Calculated properties

With PBEsol, we obtain for the (110) surface of BaRuGa3 in Pm-3m a work function of 3.83 eV.

Calculations on KZrS2 in R-3m with r2SCAN+rVV10 yield a volume of 22.2 Å³/atom.

Calculations on InNb3O9 in P21/m with r2SCAN yield a density of 5.70 g/cm³, an energy above competing phases of 63 meV/atom and a cohesive energy of 6.29 eV/atom.

With HSE06, we obtain for NaCa2GeO4F in Pnma a formation energy of -2.68 eV/atom.

With r2SCAN+rVV10, we obtain for indium titanate in Pnma an elongation of the equilibrium shape of 1.03, a flatness of the equilibrium shape of 1.15, a share of the equilibrium shape on its main form of face of 46 %, a mean surface energy of the equilibrium shape of 1.247 J/m², a formation energy of a 5 nm particle of -2.338 eV per atom and a sphericity of the equilibrium shape of 0.87.

With r2SCAN+rVV10, we obtain for fergusonite lutetium niobate(010) surface in C2/c a semilocal electron affinity of 3.80 eV and a semilocal ionisation energy of 7.86 eV.

Calculations on BaCdSe2 in Pnma with HSE06 yield a calculated band gap of 2.07 eV.

Calculations on alpha-iron sesquioxide(10-14) surface in R-3c with r2SCAN+U yield a surface energy of 1.53 J/m2. Experiment gives Fe2O3 (R-3c) a mean surface energy of 1.35 J/m² (300 K).

Calculations on a neutral Mn vacancy (V_Mn) in cubic perovskite cesium manganese trifluoride with r2SCAN+U yield a change of the net moment by a vacancy of 3 μB.

Calculations on SrScPt in P4/nmm with r2SCAN+rVV10, harmonic yield a lowest optical phonon at Γ (negative if imaginary) by r2SCAN of 57 cm⁻¹, a highest phonon at Γ without the LO shift by r2SCAN of 276 cm⁻¹, a lowest phonon among the waves that double the cell (negative if imaginary) by r2SCAN of 23 cm⁻¹, a most imaginary phonon (negative, or 0 if there is none) by r2SCAN of 0 cm⁻¹, a top of the phonon spectrum by r2SCAN of 286 cm⁻¹ and a mean phonon frequency by r2SCAN of 122 cm⁻¹.

Calculations on the (011) surface of Zr3PbC in Cmcm with r2SCAN+rVV10 yield a work function of 3.69 eV.

With r2SCAN, we obtain for ordered Cd0.5Zn0.5SiSb2 in I-4 a density of 5.18 g/cm³, an energy above competing phases of 62 meV/atom and a cohesive energy of 2.75 eV/atom.

Calculations on Mg16Sn8Ge8BiP31(1-10) surface in P1 with r2SCAN yield a surface energy of 0.77 J/m2.

With r2SCAN, we obtain for SrSbF5 in Pbcm a formation energy of -3.27 eV/atom.

Calculations on SnSeS in P21/c with an optimally tuned hybrid (PBE-based, with a spin-orbit correction) yield a calculated excess of the least direct gap over the band gap, by the optimally tuned hybrid of 0.00 eV.

With r2SCAN+rVV10, we obtain for a neutral Mg vacancy (V_Mg) in Mg3In2Se6 in R-3m (Mg-rich regime) a formation energy of 4.76 eV.

Calculations on a dilute W impurity in WAl31 in Pm-3m with r2SCAN yield a heat of solution of the dopant of -0.33 eV, a heat of solution of the dopant at saturation of 0.75 eV, a change of volume by one atom of the dopant of -3.1 Å³ and a binding energy of the dopant with a vacancy of -0.28 eV.

With r2SCAN, we obtain for a dilute Re impurity in ordered TiGe0.5Si0.5 in P21/m a heat of solution of Re of 0.73 eV, a heat of solution of Re at saturation of 1.52 eV and a change of volume by one atom of Re of -3.3 Å³.

Calculations on bismuth tetratitanate in C2/m with r2SCAN yield a density of 6.29 g/cm³, an energy above competing phases of -2 meV/atom and a cohesive energy of 5.96 eV/atom. In the lab, Bi2Ti4O11 (C2/c) shows a density of 6.1 g/cm³ (single crystal, pycnometric).

Calculations on Ba2Sc2O5 in Pbam with r2SCAN yield a density of 5.24 g/cm³, an energy above competing phases of 18 meV/atom and a cohesive energy of 6.35 eV/atom.

Calculations on MnRhAl2 in P4/mmm with r2SCAN+rVV10 yield a magnetic moment of 0.64 μB/atom.

With r2SCAN+rVV10, we obtain for Sm2TlTe in Cmcm a volume of 29.8 Å³/atom.

Calculations on terbium manganite in P63cm with r2SCAN (remark: 4f moments left out) yield a net moment per magnetic atom with spins free to turn of 0.00 μB and a magnetisation with spins free to turn of 0.00 T.

Calculations on Cu substituting for Zn (Cu_Zn) in ordered Mg0.25Zn0.75S in P-43m with the study of a defect (r2SCAN, against HSE06's band edges) yield a defect's formation energy in mid-gap, under the growth that favours it of 0.23 eV.

Calculations on KSrBi2 in P4/mmm with r2SCAN+rVV10 yield an energy of the cheapest swap of two unlike atoms of 0.77 eV.

Calculations on Mg3Al4Hf(HPO4)4(PO4)4·8H2O in P1 with r2SCAN yield a shear modulus of 30 GPa and a Young's modulus of 73 GPa.

With r2SCAN, we obtain for ThFe2SiC(132) surface in Cmcm a work function of 3.37 eV.

Calculations on pyrochlore bismuth pyrostannate with HSE06+D3 yield a magnetic moment of 0.00 μB/atom.

With r2SCAN+rVV10, we obtain for Sc3Ge4 in Cmcm a magnetic moment of 0.00 μB/atom.

Calculations on cubic barium titanium oxide(110) surface with r2SCAN+rVV10 yield a surface energy of 1.42 J/m2.

With PBE0, we obtain for Ca7Mg4AuO12 in Cm a formation energy of -2.58 eV/atom.

With r2SCAN, we obtain for an interstitial Be atom (Be_i) in Mo3C2 in R-3c a binding energy of one added Be atom of -1.19 eV, a volume that one added Be atom takes up of 6.6 Å³ and a change of the cell's net moment with one Be atom added of 0.00 μB.